With DFT (r2SCAN), we obtain for a substitutional nitrogen impurity (N_O) in amorphous In-Ga-Zn-O of composition In:Ga:Zn = 3:1:1 (charge +1, as N bonded to an O, with O bonded to Zn at 1.98 Å, In at 2.11 Å, and N bonded to Zn at 1.98 Å, In at 2.14 Å, In at 2.20 Å) (remark: a learned potential made the glass) a O-N bond length of 1.499 Å, a highest harmonic wavenumber of the defect's atoms, with the host held of 825 cm-1, a Bader charge of that O of -0.87 e and a Bader charge of that N of -0.87 e. Calculations on N on O's site in amorphous In-Ga oxide (In:Ga = 1:5) (charge +1, as N bonded to an O, with O bonded to Ga at 1.92 Å, Ga at 1.98 Å, and N bonded to Ga at 1.90 Å, Ga at 2.06 Å, In at 2.20 Å) with DFT (r2SCAN) (remark: a learned potential made the glass) yield a O-N bond length of 1.501 Å, a highest harmonic wavenumber of the defect's atoms, with the host held of 841 cm-1, a Bader charge of that O of -0.91 e and a Bader charge of that N of -0.89 e. Calculations on N on O's site in amorphous InGaZnO4 of low density (5.24 g/cm³) (charge +1, as N bonded to an O, with O bonded to Ga at 1.99 Å, Ga at 2.02 Å, and N bonded to Ga at 1.86 Å, Ga at 1.88 Å, Zn at 1.98 Å) with DFT (r2SCAN) (remark: a learned potential made the glass) yield a O-N bond length of 1.588 Å, a highest harmonic wavenumber of the defect's atoms, with the host held of 775 cm-1, a Bader charge of that O of -0.88 e and a Bader charge of that N of -0.94 e. Calculations on a substitutional nitrogen impurity (N_O) in amorphous In-Ga-Zn-O of composition In:Ga:Zn = 4:1:1 (charge +1, as N bonded to an O, with O bonded to In at 2.24 Å, In at 2.31 Å, and N bonded to Ga at 1.89 Å, Ga at 1.93 Å, In at 2.21 Å) with DFT (r2SCAN) (remark: a learned potential made the glass) yield a O-N bond length of 1.477 Å, a highest harmonic wavenumber of the defect's atoms, with the host held of 870 cm-1, a Bader charge of that O of -0.85 e and a Bader charge of that N of -0.93 e. Calculations on amorphous indium gallium oxide (3:1 In:Ga) with one O replaced by N (charge +1, as N bonded to an O, with O bonded to In at 2.18 Å, In at 2.28 Å, Ga at 2.28 Å, and N bonded to Ga at 1.90 Å, In at 2.22 Å, In at 2.24 Å) with DFT (r2SCAN) (remark: a learned potential made the glass) yield a O-N bond length of 1.534 Å, a highest harmonic wavenumber of the defect's atoms, with the host held of 761 cm-1, a Bader charge of that O of -0.89 e and a Bader charge of that N of -0.94 e. With DFT (r2SCAN), we obtain for amorphous indium zinc oxide (1:5 In:Zn) with one O replaced by N (charge +1, as N bonded to an O, with O bonded to In at 2.02 Å, Zn at 2.04 Å, and N bonded to Zn at 1.96 Å, Zn at 1.97 Å, In at 2.19 Å) (remark: a learned potential made the glass) a O-N bond length of 1.527 Å, a highest harmonic wavenumber of the defect's atoms, with the host held of 783 cm-1, a Bader charge of that O of -0.87 e and a Bader charge of that N of -0.88 e. Calculations on N on O's site in amorphous In-Ga-Zn oxide (In:Ga:Zn = 2:3:1) (charge +1, as N bonded to an O, with O bonded to Zn at 1.91 Å, In at 2.33 Å, and N bonded to Ga at 1.94 Å, In at 2.23 Å, In at 2.25 Å) with DFT (r2SCAN) (remark: a learned potential made the glass) yield a O-N bond length of 1.502 Å, a highest harmonic wavenumber of the defect's atoms, with the host held of 798 cm-1, a Bader charge of that O of -0.89 e and a Bader charge of that N of -0.89 e. With DFT (r2SCAN), we obtain for N on O's site in amorphous In-Zn oxide (In:Zn = 2:1) (charge +1, as N bonded to an O, with O bonded to Zn at 1.86 Å, In at 2.22 Å, and N bonded to In at 2.18 Å, In at 2.26 Å, In at 2.35 Å, Zn at 2.38 Å) (remark: a learned potential made the glass) a O-N bond length of 1.552 Å, a highest harmonic wavenumber of the defect's atoms, with the host held of 722 cm-1, a Bader charge of that O of -0.88 e and a Bader charge of that N of -0.90 e.